Simulation summary

Q: What does LDA on r²SCAN+rVV10 geometries give for N in place of O at the 180° domain wall on (010) in polar orthorhombic (Pca21) HfO2 (with the tetragonal pattern kept and the polar layers in register, at -1% biaxial strain across the polar axis, charge -1, defect at (0.25, 0.75, 0.25) of the non-polar parent's cell, 3-fold O site, one defect per 53 Å² of wall, wall moving with oxygen staying in its cation tetrahedron) (remark: not checked against measurements)?
A: The energy barrier for moving the defect-free domain wall over the same wall area is 0.128 eV.

Q: What does r²SCAN+rVV10 give for Si in place of Zr at the 180° domain wall on (010) in polar orthorhombic (Pca21) ZrO2 (with the tetragonal pattern kept and the polar layers in register, charge 0, defect at (0, 0, 0) of the non-polar parent's cell, one defect per 54 Å² of wall, wall moving with oxygen staying in its cation tetrahedron) (remark: not checked against measurements)?
A: The energy barrier for moving the defect-free domain wall over the same wall area is 0.096 eV.

Task: estimate the LDA on r²SCAN+rVV10 geometries result for Be_Al at the 180° (10-10) domain wall in wurtzite AlN (zigzag IDB*, defect charge -1 e, 1 defect/185 Å² of domain wall, wall constrained to stay flat while moving) (remark: not checked against measurements).
Answer: energy barrier for moving the defect-free domain wall over the same wall area 5.791 eV

Q: What does r²SCAN+rVV10 give for Ti in place of Zn at the 180° domain wall on (21-30) in wurtzite ZnO (an IDB* with a kink every 2½ cells, whose step moves those kinks, charge +2, one defect per 89 Å² of wall) (remark: not checked against measurements)?
A: The energy barrier for moving the defect-free domain wall over the same wall area is 0.491 eV.